Computed values

With DFT (PBE), we obtain for Li$_{4}$Ba$_{3}$Sb$_{4}$ (No. 71) an atomic volume of 29.0 Å^3/atom. With DFT (r2SCAN), we obtain for Ba$_{2}$NbN$_{3}$ (No. 15) a theoretical density of 5.62 g/cm³ and a cohesive energy of 5.40 eV/atom.